Calculated properties

Y2CI2 in P-3m1, No. 164 was studied in HSE06 hybrid DFT, where its theoretical direct band gap equals 1.60 eV, its theoretical band gap with SOC equals 0.89 eV and its theoretical smallest same-k valence-to-conduction gap with SOC equals 1.58 eV.

ZrAuGa intermetallic in F-43m, No. 216 was studied in HSE06 hybrid DFT, where its theoretical direct band gap equals 1.01 eV, its theoretical band gap with SOC equals 0.78 eV and its theoretical smallest same-k valence-to-conduction gap with SOC equals 0.91 eV.

Within HSE06 hybrid DFT, NaLaP4O12 in P2_1/c, No. 14 is found to have a theoretical direct band gap of 7.73 eV and a theoretical band gap with SOC of 7.63 eV.

Within r2SCAN meta-GGA, AmNbO4 (americium niobium oxide) in P2/c, No. 13 is found to have a theoretical direct band gap of 0.80 eV and a theoretical band gap with SOC of 0.44 eV.

Within HSE06 hybrid DFT, CaMnSi in P4/nmm is found to have a theoretical direct band gap of 0.45 eV.

Within HSE06 hybrid DFT, Mn2FeWO6 in P1 is found to have a theoretical direct band gap of 2.25 eV and a theoretical band gap with SOC of 2.11 eV.

Within HSE06 hybrid DFT, Tl2AgICl6 in C2/m is found to have a theoretical direct band gap of 1.67 eV, a theoretical band gap with SOC of 1.55 eV and a theoretical smallest same-k valence-to-conduction gap with SOC of 1.59 eV.

Within r2SCAN meta-GGA, K2BeSnF6 (potassium beryllium tin fluoride) in P1, No. 1 is found to have a theoretical direct band gap of 5.23 eV and a theoretical band gap with SOC of 5.17 eV.

Rb4Th2(P2Se6)3 in P-1, No. 2 was studied in HSE06 hybrid DFT, where its theoretical direct band gap equals 2.39 eV, its theoretical band gap with SOC equals 2.32 eV and its theoretical smallest same-k valence-to-conduction gap with SOC equals 2.38 eV.

LiPr2AgO2Se2 in P-4m2, No. 115 was studied in HSE06 hybrid DFT (remark: 4f levels left out), where its theoretical direct band gap equals 2.85 eV.

NiRuTeO6 in P-31c was studied in HSE06 hybrid DFT, where its theoretical direct band gap equals 1.10 eV.

Rb(NH3)2F in C2/c was studied in HSE06 hybrid DFT, where its theoretical direct band gap equals 6.13 eV and its theoretical band gap with SOC equals 6.13 eV.

Cs2ZrO3 in Cmcm was studied in HSE06 hybrid DFT, where its theoretical direct band gap equals 5.40 eV and its theoretical band gap with SOC equals 5.39 eV.

Within r2SCAN meta-GGA, AgZnF4 (silver zinc fluoride) in P2_1/c, No. 14 is found to have a theoretical direct band gap of 1.04 eV.

Within r2SCAN+rVV10, CsKGeS3 in C2/m, No. 12 is found to have a theoretical direct band gap of 2.67 eV.

Within HSE06 hybrid DFT, Ag3SF in C2/m, No. 12 is found to have a theoretical direct band gap of 0.67 eV, a theoretical band gap with SOC of 0.60 eV and a theoretical smallest same-k valence-to-conduction gap with SOC of 0.67 eV.

Ba2Gd(CO3)2F3 in Pbcn, No. 60 was studied in HSE06 hybrid DFT, where its theoretical direct band gap equals 7.34 eV.

Be2ZnH6 (beryllium zinc hydride) in Ibam, No. 72 was studied in HSE06 hybrid DFT, where its theoretical direct band gap equals 6.08 eV and its theoretical band gap with SOC equals 6.00 eV.

Na3PmTb2Te6 (sodium promethium terbium telluride) in C2/m, No. 12 was studied in HSE06 hybrid DFT (remark: 4f levels left out), where its theoretical direct band gap equals 2.36 eV, its theoretical band gap with SOC equals 1.43 eV and its theoretical smallest same-k valence-to-conduction gap with SOC equals 2.23 eV.

CsBiMn2Br8 (cesium bismuth manganese bromide) in R32, No. 155 was studied in HSE06 hybrid DFT, where its theoretical direct band gap equals 3.31 eV and its theoretical band gap with SOC equals 2.31 eV.

KMn5S8 in P-1 was studied in HSE06 hybrid DFT, where its theoretical direct band gap equals 1.11 eV.

Ag4RhF7 in F-43m was studied in GW (G0W0 from r2SCAN), where its theoretical direct band gap equals 2.59 eV, its Z_VBM equals 0.69, its quasi-particle pole strength at the conduction band bottom equals 0.78, its theoretical band gap with SOC equals 2.43 eV and its theoretical smallest same-k valence-to-conduction gap with SOC equals 2.50 eV.

Within HSE06 hybrid DFT, NaLiCrCl6 (sodium lithium chromium chloride) in P312, No. 149 is found to have a theoretical direct band gap of 0.75 eV.

Pb2CuO2BrCl in Cm, No. 8 was studied in HSE06 hybrid DFT, where its theoretical direct band gap equals 2.27 eV and its theoretical band gap with SOC equals 2.09 eV.